First-principles data

Compound  Symmetry  Functional  Result
cubic Sc3Ga5O12  Ia-3d, #230  r2SCAN  electric field gradient V_zz at Sc 1.65 ×10²¹ V/m²; Sc quadrupolar asymmetry parameter η_Q 0.36; magnitude of the Sc quadrupole coupling constant 8.78 MHz; highest ν_NQR(Sc) 1.86 MHz; electric field gradient V_zz at O 4.17 ×10²¹ V/m²; O quadrupolar asymmetry parameter η_Q 0.59
orthorhombic magnesium orthoborate (Mg3(BO3)2)  Pnnm, #58  r2SCAN  electric field gradient V_zz at B 2.92 ×10²¹ V/m²; B quadrupolar asymmetry parameter η_Q 0.03; magnitude of the B quadrupole coupling constant 2.87 MHz; highest ν_NQR(B) 1.43 MHz
C10H12ClN3O3S  Cc  r2SCAN+rVV10  electric field gradient V_zz at S 4.84 ×10²¹ V/m²; S quadrupolar asymmetry parameter η_Q 0.05; magnitude of the S quadrupole coupling constant 8.13 MHz; highest ν_NQR(S) 4.06 MHz; electric field gradient V_zz at Cl 2.53 ×10²¹ V/m²; Cl quadrupolar asymmetry parameter η_Q 0.58
tetragonal Ti5TaIn4  P4/mmm, #123  r2SCAN  electric field gradient V_zz at Ta -6.50 ×10²¹ V/m²; Ta quadrupolar asymmetry parameter η_Q 0.07; magnitude of the Ta quadrupole coupling constant 498 MHz; highest ν_NQR(Ta) 107 MHz
orthorhombic KVO2(SO4)  P2_12_12_1, #19  r2SCAN  electric field gradient V_zz at K -0.85 ×10²¹ V/m²; K quadrupolar asymmetry parameter η_Q 0.73; magnitude of the K quadrupole coupling constant 1.24 MHz; highest ν_NQR(K) 0.673 MHz; electric field gradient V_zz at V 4.11 ×10²¹ V/m²; V quadrupolar asymmetry parameter η_Q 0.36
(NH4)2SnF6  P-3m1  r2SCAN+rVV10  electric field gradient V_zz at N 0.43 ×10²¹ V/m²; N quadrupolar asymmetry parameter η_Q 0.00; magnitude of the N quadrupole coupling constant 0.210 MHz; highest ν_NQR(N) 0.158 MHz; electric field gradient V_zz at Sn 1.81 ×10²¹ V/m²; Sn quadrupolar asymmetry parameter η_Q 0.00
tetragonal LaCoSn2Bi  P4/mmm, #123  r2SCAN+rVV10  electric field gradient V_zz at La 11.6 ×10²¹ V/m²; La quadrupolar asymmetry parameter η_Q 0.00; magnitude of the La quadrupole coupling constant 57.7 MHz; highest ν_NQR(La) 12.4 MHz; electric field gradient V_zz at Co 8.08 ×10²¹ V/m²; Co quadrupolar asymmetry parameter η_Q 0.00
orthorhombic Sc4PtGeO  Cmcm, #63  r2SCAN  electric field gradient V_zz at Ge -4.19 ×10²¹ V/m²; Ge quadrupolar asymmetry parameter η_Q 0.17; magnitude of the Ge quadrupole coupling constant 19.9 MHz; highest ν_NQR(Ge) 3.30 MHz; electric field gradient V_zz at O 2.78 ×10²¹ V/m²; O quadrupolar asymmetry parameter η_Q 0.07